Pd-In compound Pd₃In₇ (#229), tin replacing indium (Sn_In) (4-fold site), 1 in 28 | r2SCAN+rVV10 | density of states within about 0.4 eV of the Fermi energy: 0.215 states/eV per atom
Fe-Pt compound Fe₇Pt₆ (#166), (10-11) slab, 8.1 Å film | PBEsol | average nearest-neighbor distance: 2.476 angstrom | film thickness t from the outermost nuclear positions: 7.495 angstrom | shortest nearest-neighbor distance: 2.319 angstrom